We ran MS-B86bl on InB5N3P3 in #8 (cell parameters taken from GaB5N3P3) and found that its density of states within about 0.4 eV of the Fermi level is 0.155 states/eV per atom.
We ran r²SCAN on CoAuInSb in #2 and found that its density of states within about 0.4 eV of the Fermi level is 0.544 states/eV per atom and its energy relative to the Pmn21 order is 9.463 meV/atom.
When CdNi3O4 in Pm-3n is calculated with r²SCAN, the density of states within about 0.4 eV of the Fermi level is 0.321 states/eV per atom.
We ran r²SCAN on Pb3In2Zn2P4 in P-3m1 (on the lattice of Pb3Ag2Zn2P4) and found that its density of states within about 0.4 eV of the Fermi level is 0.216 states/eV per atom.